Computed values

At the r2SCAN+rVV10 level, tetragonal thallium bismuth oxide (TlBiO2) (No. 119) shows a magnetic moment of 0.0 μB/atom.

At the VASP (PBEsol, Makov-Payne) level, the Se impurity in Al22Ga21In5N48 shows a depth of E(+/−) of -0.626 eV and a vertical (optical) ionisation energy of 0.0701 eV.

At the r²SCAN level, orthorhombic CaAg intermetallic (No. 63) shows a density of 4.58 g cm⁻³, a decomposition energy ΔEd (compound minus competing phases) of -31 meV/atom, a cohesive energy of the solid of 2.78 eV atom⁻¹ and a N(EF) of 0.62 per eV per atom.

At the DFT-LDA level, monoclinic scandium rhodium vanadium oxide (ScRh3V4O16) (No. 12) shows a magnetic moment of 0.0 μB/atom.